Simulation summary

Compound; Symmetry; System; Theory; Remark; Result
LiBSe2; I-42d, tetragonal; -1.5% uniaxial strain along [001]; r2SCAN; -; "hole effective mass mh* harmonically averaged over directions 0.389 m_e; 50th-percentile optical transition energy 6.388 eV; total energy per atom referenced to zero strain 0.566 meV atom⁻¹; axial stress under uniaxial loading (tensile positive) -0.612 GPa"
C9H7N5; P-1, triclinic; at 3 GPa; r²SCAN+D3(BJ)-ATM; doubtful; hole effective mass mh* harmonically averaged over directions 2.910 m_e
C4Cl3CoO4Pb; R3, rhombohedral; -; rVV10; doubtful; hole effective mass mh* harmonically averaged over directions 6.691 m_e
Mg2MnCdSeTe3; Pm, monoclinic; on the lattice of Mg2CdHgSeTe3; r2SCAN; -; "hole effective mass mh* harmonically averaged over directions 0.454 m_e; maximum local spin moment 4.435 μ_B"
CaZnSSe; R3m, rhombohedral; -; LDA; -; hole effective mass mh* harmonically averaged over directions 0.490 m_e
Al2SiO5; Pnnm; at 4 GPa; r2SCAN; -; "hole effective mass mh* harmonically averaged over directions 3.209 m_e; 50th-percentile optical transition energy 14.21 eV"
Rb2TlLuCl6; P4/mmm, tetragonal; -; r2SCAN; -; hole effective mass mh* harmonically averaged over directions 0.260 m_e
β-Al2TiO5; Cmcm; +2.4% biaxial strain in the (001) plane; TASK; -; hole effective mass mh* harmonically averaged over directions 1.022 m_e
Ni2ZrSnO6; R3, rhombohedral; spins ferromagnetic; sX-LDA; -; "hole effective mass mh* harmonically averaged over directions 2.325 m_e; maximum local spin moment 1.812 μ_B"
As2SSe2; C2/m, monoclinic; at 0.5 GPa; LDA; -; hole effective mass mh* harmonically averaged over directions 0.432 m_e
C14H12O8S4; P-1, triclinic; at 4.5 GPa; r²SCAN+D4; -; hole effective mass mh* harmonically averaged over directions 2.536 m_e
MgLi2SiS4; I-42m; -; N12; -; "hole effective mass mh* harmonically averaged over directions 1.491 m_e; Voigt–Reuss–Hill shear modulus 21.40 GPa; E_VRH 55.94 GPa; second-order elastic constant C11 72.61 GPa; second-order elastic constant C12 46.32 GPa"